We ran transition-state theory on ωB97M-V//r²SCAN+rVV10 on the reaction O-H* + HfCl4 → O-HfCl3* + HCl at a full inhibitor layer of aniline (bound by aniline + NH2* → C6H6N* + NH3; 3.8 per nm²), less one molecule per cell, on aminated (001) surface of monoclinic HfO$_2$ with bridging NH$_2$ and OH densities of 3.8 and 3.8 nm⁻², respectively (1.06 nm² slab cell, gas phase at 10 Pa) (remark: not checked against measurements; from a constrained structure, not a true saddle; the products lie above the transition state; the slab has a lower form; with estimated vibrations) and found that its log10 of the net rate per site in s⁻¹ at 150 °C, ignoring competing reactions is -0.9, its log10 of the net rate per site in s⁻¹ at 250 °C, ignoring competing reactions is 1.9 and its log10 of the net rate per site in s⁻¹ at 350 °C, ignoring competing reactions is 3.6.
We ran transition-state theory on rev-vdW-DF2//r²SCAN+rVV10 on the reaction C4H12NSi* + H2O → C4H13NOSi + H* at a full inhibitor layer of bis(dimethylamino)dimethylsilane (bound by SiMe2(NMe2)2 + H* → SiC4H12N* + C2H7N; 2.0 per nm²) on a-MoO$_3$ surface (4.1 OH nm⁻²) representing the native oxide of molybdenum (1.46 nm² slab cell, gas phase at 10 Pa) (remark: r2SCAN+rVV10 missed its lab check on layers' densities and losses; from a constrained structure, not a true saddle; one patch of a glass that a learned potential made; with estimated vibrations) and found that its log10 of the net rate per site in s⁻¹ at 150 °C, ignoring competing reactions is -2.6, its log10 of the net rate per site in s⁻¹ at 250 °C, ignoring competing reactions is -0.8, its log10 of the net rate per site in s⁻¹ at 350 °C, ignoring competing reactions is 0.4 and its log10 of the net rate per site in s⁻¹ at 450 °C, ignoring competing reactions is 1.3.
When the reaction CCTBA → Co2(CO)6* + C6H10* (CCTBA = dicobalt hexacarbonyl tert-butylacetylene) at a full inhibitor layer of butanethiol (bound by BuSH → C4H9S* + ½ H2; 5.6 per nm²) on bare TiN(100) surface (1.78 nm² slab cell, gas phase at 10 Pa) is calculated with transition-state theory on optB88-vdW//r²SCAN+rVV10 (remark: not checked against measurements; a structure isn't fully relaxed; a surface atom is drawn up, over an unknown barrier; from a constrained structure, not a true saddle; its electronic state is in doubt; the final products' energy is unknown; the reference layer relaxed to a lower form; with estimated vibrations), the log10 of the net rate per site in s⁻¹ at 150 °C, ignoring competing reactions is -73.5, the log10 of the net rate per site in s⁻¹ at 250 °C, ignoring competing reactions is -59.9 and the log10 of the net rate per site in s⁻¹ at 350 °C, ignoring competing reactions is -50.6.
When the reaction Hf(OiPr)4 → C12H27HfO4* + H* (by C-H scission; Hf(OiPr)4 = tetraisopropoxohafnium) at a full inhibitor layer of butanethiol (bound by BuSH → C4H9S* + ½ H2; 6.1 per nm²) on W(110) (clean surface) (1.48 nm² slab cell, gas phase at 10 Pa) is calculated with transition-state theory on rev-vdW-DF2//r²SCAN+rVV10 (remark: not checked against measurements; from a constrained structure, not a true saddle; the final products' energy is unknown; the inhibitors move aside, over an unknown barrier; with estimated vibrations), the log10 of the net rate per site in s⁻¹ at 150 °C, ignoring competing reactions is -55.3, the log10 of the net rate per site in s⁻¹ at 250 °C, ignoring competing reactions is -45.9 and the log10 of the net rate per site in s⁻¹ at 350 °C, ignoring competing reactions is -39.6.
We ran transition-state theory on HSE06-D3(BJ)//r²SCAN+rVV10 on the reaction Si-H* + HfCp(NMe2)3 → Si-NMe2* + HfH(C5H5)(NMe2)2 (HfCp(NMe2)3 = (cyclopentadienyl)tris(dimethylamido)hafnium) on hydrogen-passivated Si$_{0.5}$Ge$_{0.5}$(100)-(2×1) surface with a single H on every dimer atom (1.22 nm² slab cell, gas phase at 10 Pa) (remark: r2SCAN+rVV10 missed its lab check on sticking probabilities; one random arrangement of the alloy; with estimated vibrations) and found that its log10 of the net rate per site in s⁻¹ at 150 °C, ignoring competing reactions is -5.3, its log10 of the net rate per site in s⁻¹ at 250 °C, ignoring competing reactions is -4.8, its log10 of the net rate per site in s⁻¹ at 350 °C, ignoring competing reactions is -4.4 and its log10 of the net rate per site in s⁻¹ at 450 °C, ignoring competing reactions is -4.1.
When the reaction O-[C10H23Si]* + Ru(EtCp)2 → O-Ru(EtCp)* + [C10H23Si]EtCp (Ru(EtCp)2 = bis(ethylcyclopentadienyl)ruthenium) at a full inhibitor layer of (dimethylamino)dimethyl(octyl)silane (bound by SiMe2(nOct)(NMe2) + H* → SiC10H23* + C2H7N; 2.8 per nm²) on a-SiO$_2$ slab with 4.1 surface OH per nm² (1.45 nm² slab cell, gas phase at 10 Pa) is calculated with transition-state theory on HSE06-D3(BJ)//r²SCAN+rVV10 (remark: not checked against measurements; a structure isn't fully relaxed; from a constrained structure, not a true saddle; one patch of a glass that a learned potential made; the final products' energy is unknown; the slab has a lower form; with estimated vibrations), the log10 of the net rate per site in s⁻¹ at 150 °C, ignoring competing reactions is -61.7, the log10 of the net rate per site in s⁻¹ at 250 °C, ignoring competing reactions is -50.6 and the log10 of the net rate per site in s⁻¹ at 350 °C, ignoring competing reactions is -43.0.
When the reaction CoCp2 → C10H9Co* + H* (by C-H scission; CoCp2 = bis(cyclopentadienyl)cobalt) at a full inhibitor layer of acetic acid (bound by AcOH → C2H3O2* + ½ H2; 7.6 per nm²) on Ru(0001) (clean surface) (1.57 nm² slab cell, gas phase at 10 Pa) is calculated with transition-state theory on optB88-vdW//r²SCAN+rVV10 (remark: not checked against measurements; from a constrained structure, not a true saddle; the final products' energy is unknown; the inhibitors move aside, over an unknown barrier; with estimated vibrations), the log10 of the net rate per site in s⁻¹ at 150 °C, ignoring competing reactions is -61.6, the log10 of the net rate per site in s⁻¹ at 250 °C, ignoring competing reactions is -50.0 and the log10 of the net rate per site in s⁻¹ at 350 °C, ignoring competing reactions is -42.1.
We ran transition-state theory on optB88-vdW//r²SCAN+rVV10 on the reaction [C4H9O3P]H* + Ru(EtCp)2 → [C4H9O3P]Ru(EtCp)* + EtCpH (Ru(EtCp)2 = bis(ethylcyclopentadienyl)ruthenium) at a full inhibitor layer of butylphosphonic acid (bound by BuPO3H2 → PC4H10O3* + ½ H2; 5.4 per nm²), less one molecule per cell, on Co(0001) (clean surface) (1.47 nm² slab cell, gas phase at 10 Pa) (remark: not checked against measurements; from a constrained structure, not a true saddle; the final products' energy is unknown; with estimated vibrations) and found that its log10 of the net rate per site in s⁻¹ at 150 °C, ignoring competing reactions is -39.1, its log10 of the net rate per site in s⁻¹ at 250 °C, ignoring competing reactions is -31.9 and its log10 of the net rate per site in s⁻¹ at 350 °C, ignoring competing reactions is -26.9.
When the reaction Si-H* + HfCl4 → Si-HfCl3* + HCl on Si(100)-(2×1), with one NH2 and one H on each dimer, and every NH2 on the same side of the row (1.18 nm² cell, gas at 10 Pa) is calculated with transition-state theory on r²SCAN+rVV10 (remark: this method missed its lab check on sticking probabilities; with estimated vibrations), the log10 of the net rate per site in s⁻¹ at 150 °C, ignoring competing reactions is -12.7, the log10 of the net rate per site in s⁻¹ at 250 °C, ignoring competing reactions is -7.3, the log10 of the net rate per site in s⁻¹ at 350 °C, ignoring competing reactions is -4.5 and the log10 of the net rate per site in s⁻¹ at 450 °C, ignoring competing reactions is -3.7.
When the reaction N-H* + Hf(NMe2)4 → N-Hf(NMe2)3* + HNMe2 (Hf(NMe2)4 = tetrakis(dimethylamido)hafnium) at a full inhibitor layer of pinacolborane (bound by HBpin + H* → BC6H12O2* + H2; 1.7 per nm²), less one molecule per cell, on amorphous Si$_3$N$_4$ with 4.3×10¹⁴ cm⁻² NH$_2$ and 4.3×10¹⁴ cm⁻² NH (1.16 nm² slab cell, gas phase at 10 Pa) is calculated with transition-state theory on optB88-vdW//r²SCAN+rVV10 (remark: not checked against measurements; crowded by its periodic images; its edge-sharing tetrahedra may be unusually reactive; one patch of a glass that a learned potential made; the slab has a lower form; with estimated vibrations), the log10 of the net rate per site in s⁻¹ at 150 °C, ignoring competing reactions is 4.1, the log10 of the net rate per site in s⁻¹ at 250 °C, ignoring competing reactions is 3.6 and the log10 of the net rate per site in s⁻¹ at 350 °C, ignoring competing reactions is 1.9.
We ran transition-state theory on HSE06-D3(BJ)//r²SCAN+rVV10 on the reaction Si-H* + Hf(NEtMe)4 → Si-Hf(NEtMe)3* + HNEtMe (Hf(NEtMe)4 = tetrakis(ethylmethylamido)hafnium) on 4H-SiC(0001) surface with each outermost Si atom capped by a single H (1.56 nm² slab cell, gas phase at 10 Pa) (remark: r2SCAN+rVV10 missed its lab check on sticking probabilities; a lower path may exist; on the hexagonally stacked one of this polytype's two terraces; the saddle may be that of another motion) and found that its log10 of the net rate per site in s⁻¹ at 150 °C, ignoring competing reactions is -15.6, its log10 of the net rate per site in s⁻¹ at 250 °C, ignoring competing reactions is -13.6, its log10 of the net rate per site in s⁻¹ at 350 °C, ignoring competing reactions is -12.2 and its log10 of the net rate per site in s⁻¹ at 450 °C, ignoring competing reactions is -11.2.
We ran transition-state theory on ωB97M-V//r²SCAN+rVV10 on the reaction O-H* + Ru(EtCp)2 → O-Ru(EtCp)* + EtCpH (Ru(EtCp)2 = bis(ethylcyclopentadienyl)ruthenium) at a full inhibitor layer of (dimethylamino)trimethylsilane (bound by SiMe3(NMe2) + H* → SiC3H9* + C2H7N; 2.5 per nm²), less one molecule per cell, on a-Si$_2$N$_2$O with NH$_2$, OH and NH surface densities of 1.7, 3.4 and 3.4 nm⁻² (1.18 nm² slab cell, gas phase at 10 Pa) (remark: not checked against measurements; its edge-sharing tetrahedra may be unusually reactive; one patch of a glass that a learned potential made; the slab has a lower form; with estimated vibrations) and found that its log10 of the net rate per site in s⁻¹ at 150 °C, ignoring competing reactions is -27.4, its log10 of the net rate per site in s⁻¹ at 250 °C, ignoring competing reactions is -22.5 and its log10 of the net rate per site in s⁻¹ at 350 °C, ignoring competing reactions is -19.1.